{"formula": "Cs3Na3As2", "sg": "R-3m", "case": "V(Na)^{×}, 32-atom supercell", "xc": "HSE06 hybrid DFT", "remark": "doubtful", "calculated widest gap near the Fermi level [eV]": 0.382, "calculated gap between filled and empty levels [eV]": 0.382}